interstitial F near the a-HfO₂/a-InGaZn₄O₇ interface (host a-InGaZn₄O₇, depth from interface 2: 0.4 Å, bonded neighbors: 2 Hf at q = +1, 1 Hf at q = -1) was studied in hybrid DFT (HSE06) (remark: one site in one model; a metastable level; the glass itself may hold the carrier; includes a wider rearrangement of the stack; the defect moves or rebonds away from this site; not converged with the cell's size; its depth differs with its charge; this method missed its lab check; includes rebonding), where its vertical level above valence band of amorphous InGaZn4O7 (charge 0 to -1) equals 2.98 eV, its relaxation energy after the vertical transition (charge 0 to -1) equals 2.08 eV and its mass-weighted displacement ΔQ between the charge states (0/-1) equals 23.2 amu^½ Å.